DFT results

At the PBEsol level, a (0001) film of AcAt3 (about 12 Å thick, with Cl for the outermost At) shows an ionization potential (IP) of 4.9 eV. At the HSE06 level, a (010)-oriented Hg$_2$Zn$_2$STe$_3$ surface in Cm (t$_{film}$ = 8.7 Å) shows a calculated band-gap energy of 1.9 eV. According to HSE06, a (11-20)-oriented La$_6$RhCo$_2$ surface in P-31m (t$_{film}$ = 7.0 Å) has a calculated band-gap energy of 0.0 eV. According to rVV10, Hf3S2SeTe3 in P31m has a lowest q = 0 optical phonon frequency ν$_{opt}$ (minus sign if imaginary) of 59.13 cm^-1. At the HISS level, Co$_2$Al$_3$Si in Fd-3m shows a density of electronic states g(E) within roughly 0.4 eV on either side of the Fermi level of 0.226 states/eV per atom, a G$_{VRH}$ of 118.4 GPa, a Young's modulus E in the Hill approximation of 291.7 GPa, an elastic modulus C$_{11}$ of 345.4 GPa, an elastic modulus C$_{12}$ of 98.90 GPa and an elastic modulus C$_{44}$ of 115.3 GPa. At the vdW-DF2 level, a (001)-oriented Au$_5$Ag$_6$Cu surface in Immm (t$_{film}$ = 12.0 Å) (remark: doubtful: it includes the strain energy of another functional's geometry) shows a surface energy γ of 0.5 J m⁻². At the rev-vdW-DF2 level, a (110)-oriented slab of TiNb (about 10 Å thick, with tantalum in place of the outermost niobium) shows a workfunction of 5.0 eV. According to PBEsol, SrNi$_3$ in R-3m has a density of electronic states g(E) within roughly 0.4 eV on either side of the Fermi level of 1.148 states/eV per atom, a spin polarization near the Fermi level of -28.73 % and a highest spin moment of any atom of 0.358 Bohr magnetons. At the LDA level, a (100)-oriented Ag$_2$SiS$_3$ surface in Cmc2$_1$ (t$_{film}$ = 17.1 Å) shows an electron affinity χ of 4.4 eV. At the OFR2 level, the Mo$_{\mathrm{Hf}}$ defect in HfTe in P4/nmm (on 1 of 16 sublattice sites) (remark: doubtful: it includes the strain energy of another functional's geometry) shows a ΔE$_{sub}$ of 1.9 eV. At the vdW-DF-C09 level, Sb$_2$H$_8$IBr in P4mm shows a B$_0$ of 23 GPa. According to r2SCAN, a (001)-oriented Mn$_2$VS$_4$ surface in C2/m (t$_{film}$ = 5.2 Å) has a density of electronic states g(E) within roughly 0.2 eV on either side of the Fermi level of 0.300 states/eV per atom, a spin polarization near the Fermi level of 92.50 % and a highest spin moment of any atom of 3.809 Bohr magnetons. At the r2SCAN level, a (100)-oriented La$_4$RuIr surface in Cmmm (t$_{film}$ = 18.8 Å) shows a workfunction of 2.6 eV. According to PBEsol+DMFT, a (001)-oriented K2NiF4-type K$_2$CoF$_4$ surface (t$_{film}$ = 6.5 Å) has a largest long-lived d-shell local moment in the paramagnetic state of 2.923 Bohr magnetons and an instantaneous d-shell moment (maximum over sites) of 2.936 Bohr magnetons. At the WC level, the (100) surface of LaPd4Sn2 in P42/mnm (8.0 Å film) (remark: doubtful: it includes the strain energy of another functional's geometry) shows a surface energy γ of 1.1 J m⁻². According to HSE06, the Pb$_{\mathrm{In}}$ defect in La$_3$RhPt$_2$In$_3$ in P31m (on 1 of 9 sublattice sites) has a density of electronic states g(E) within roughly 0.4 eV on either side of the Fermi level of 0.550 states/eV per atom. At the r2SCAN level, W4MoO12 in I4/mmm shows a lattice parameter along the a axis of 7.573 Å and a unit cell dimension c of 7.248 Å. According to r2SCAN+rVV10, VNi in Pnma has a density of electronic states g(E) within roughly 0.4 eV on either side of the Fermi level of 0.954 states/eV per atom. At the HSE06 level, Pt substituting for Co in ZrTaCoSi2 in I-4m2 (1 in 5) shows a density of electronic states g(E) within roughly 0.4 eV on either side of the Fermi level of 0.427 states/eV per atom, a spin polarization near the Fermi level of 9.72 %, a net spin magnetic moment per cell of 9.186 Bohr magnetons and a highest spin moment of any atom of 1.885 Bohr magnetons. At the r2SCAN level, Sr$_2$LaSc$_3$Sn$_2$O$_{12}$ in R3 shows a ΔE$_f$ of -3.2 eV per atom. At the HSE06 level, the Mo$_{\mathrm{Ta}}$ defect in Ta$_4$V$_3$Rh in P4/mmm (on 1 of 16 sublattice sites) (remark: doubtful: it includes the strain energy of another functional's geometry) shows a ΔE$_{sub}$ of 0.1 eV. According to PBEsol, a (110)-oriented slab of Ti$_2$NbCo (slab thickness of about 8 Å, surface indexed in the ordered cell) has a density of electronic states g(E) within roughly 0.2 eV on either side of the Fermi level of 1.046 states/eV per atom. According to r2SCANh, Cr substituting for Sn in rutile SnO2 in P42/mnm (1 in 8) has a calculated energy gap between occupied and unoccupied states of 1.569 eV, a net spin magnetic moment per cell of 2 Bohr magnetons and a highest spin moment of any atom of 2.094 Bohr magnetons. At the HSE06 level, a (001)-oriented FeAuZn surface in P4/nmm (t$_{film}$ = 9.5 Å) shows a magnetization M of 1.0 μ_B/atom.